Simulation summary

Within HSE, Gd<sub>3</sub>YO [Pm-3m] (at 0.5 GPa) is found to have a calculated energy band gap of 0.00 eV. Within r2SCAN+rVV10, ordered Mg<sub>0.5</sub>Cd<sub>0.25</sub>Hg<sub>0.25</sub>Te [P3m1] is found to have a calculated min. direct gap of 0.976 eV. CsRhSe<sub>2</sub> [P-3m1] was studied in PET-OMat-S (machine-learned potential) (remark: without LO-TO splitting), where its maximum zone-center phonon frequency (no LO-TO splitting) equals 221 cm⁻¹. Within GGA-PBEsol, tungsten semicarbide [I4/mcm] is found to have an atomic volume of 11.8 Å3/atom. Pb<sub>7</sub>Sn<sub>3</sub> [C2/m] (+1% biaxial strain in the (001) plane) was studied in PET-OMAD-S (machine-learned potential) (remark: without LO-TO splitting), where its maximum zone-center phonon frequency (no LO-TO splitting) equals 77 cm⁻¹. ordered Zn<sub>0.5</sub>Cd<sub>0.5</sub>PbP<sub>1.5</sub>As<sub>0.5</sub> [P1] was studied in GGA-PBEsol, where its DOS near E<sub>F</sub> (about ±0.2 eV) equals 0.042 states/eV per atom. Within r²SCAN, In<sub>4</sub>P<sub>3</sub>Bi [P-43m] is found to have an atomic volume of 28.6 Å3/atom. PbHgS<sub>2</sub> [Pmc2<sub>1</sub>] (on the lattice of CdHgS2) was studied in HSE03, where its calculated min. direct gap equals 1.338 eV. Within rMS-RPBEl, C49 titanium disilicide (+3% uniaxial strain along [001]) is found to have a calculated energy band gap of 0.00 eV. Experiment gives unstrained TiSi2 (C49, Cmcm) a band gap of 0 eV (metallic, no gap). Within GGA-PBEsol, SrLaZn<sub>2</sub>Sb<sub>2</sub> [P-3m1] is found to have a minimum optical phonon frequency ω<sub>min</sub> at the Γ point (imaginary modes negative) of 77.45 cm⁻¹, a phonon contribution to the basal-plane electrical resistivity at room temperature of 60.47 uOhm cm, a ρ<sub>c</sub> (phonon-limited, 300 K) of 57.63 uOhm cm, an electron-phonon mass enhancement parameter λ of 0.492 and an electron mean free path λ (300 K) of 4.027 nm. Within HSE, NbZn2Si [P4/mmm] is found to have a calculated energy band gap of 0.00 eV. La<sub>2</sub>NiZn [Amm2] was studied in HISS, where its calculated energy band gap equals 0.00 eV.